Computed values

TaWS3Te (#156)
functional: HSE06+D3(BJ)
bulk modulus: 72 GPa

RhPd5 (#123), -2% (100) biaxial strain
functional: PET-OMat-S (machine-learned potential)
lowest optical phonon at the zone centre (negative if imaginary): 70.56 cm⁻¹

AgZnCl3 (Cmc21)
functional: HSE06+D3(BJ)
remark: without LO-TO splitting
highest zone-center phonon: 320 cm⁻¹

HfZr5C3N3 (#156)
functional: HSE03+SOC
density of states within about 0.4 eV of the Fermi level: 0.205 states/eV per atom

BiAlS3 (P21/m)
functional: HSE06
remark: doubtful: it includes the strain energy of another functional's geometry
formation energy: -0.76 eV per atom

ScAl2BN4 (#6)
functional: SCAN+rVV10
remark: doubtful: the cell and its end members may not have kept one structure
energy of mixing from ScAl3N4 and ScB3N4 in the Pm structure: 165.8 meV/atom

CdI2-type silicon disulfide, -0.5% axial strain in the [11-20] direction
functional: rev-vdW-DF2
lowest optical phonon at the zone centre (negative if imaginary): 228.7 cm⁻¹
mean lattice thermal conductivity at 300 K: 23.41 W/(m K)
lattice thermal conductivity across the c axis at 300 K: 33.68 W/(m K)
lattice thermal conductivity along the c axis at 300 K: 2.869 W/(m K)
mean lattice thermal conductivity at 300 K with a single isotope of each element: 23.73 W/(m K)

RbO2Cl (#63)
functional: MVS
calculated smallest direct gap: 3.571 eV